Computed values

* GdVO4 in P3121: r2SCAN total magnetic moment per atom 1.17 μB/atom
* orthorhombic ErRhAl in Pnma: PBE (remark: 4f moments left out) total magnetic moment per atom 0.00 μB/atom
* CsCaGeSe3 in P-31m: PBE total magnetic moment per atom 0.00 μB/atom
* monoclinic Mn5WTe8 in C2: r2SCAN+rVV10 (remark: the magnetic order is undecided) total magnetic moment per atom 1.07 μB/atom
* Hg2TeAt2 in P3: r2SCAN+rVV10 total magnetic moment per atom 0.00 μB/atom
* triclinic (PHF2)(PF3) in P1: r2SCAN+D4 total magnetic moment per atom 0.00 μB/atom
* orthorhombic BiZn2O2(PO4) in Pnma: r2SCAN total magnetic moment per atom 0.00 μB/atom
* monoclinic K2MoF6 in C2/m: r2SCAN+U (remark: the magnetic order is undecided) total magnetic moment per atom 0.22 μB/atom
* ZrVCl6 in P-31c: r2SCAN+U+rVV10 (remark: the magnetic order is undecided) total magnetic moment per atom 0.00 μB/atom
* PbTaO4 in C2: r2SCAN+rVV10 total magnetic moment per atom 0.00 μB/atom
* tetragonal Ag2BaO4 in I41/a: PBE total magnetic moment per atom 0.00 μB/atom
* HfONH in I4/m: r2SCAN+D4 total magnetic moment per atom 0.00 μB/atom